DFT results

Crystal & Symmetry & Case & Method & Result \\
\hline
tetragonal CaIn$_{2}$Te$_{4}$ & I422 & - & DFT-PBEsol & enthalpy of formation -0.6 eV per atom \\
Zr$_{2}$ZnIn & - & (100) slab, t$_{film}$ ≈ 11 Å, surface ∥ parent {110}_tet, Ga replacing the outermost In & vdW-DF-cx & average DOS within approximately ±0.2 eV of the Fermi level 1.003 states/eV per atom \\